Within r2SCAN meta-GGA, the Ni-doped Σ3 (111)[1-10] coherent twin grain boundary of fcc Rh (substituting for Rh, 3.2 solute atoms per nm²) (remark: the functionals differ on the solute's moment) is found to have a magnetic moment of the Ni solute of 0.92 μB.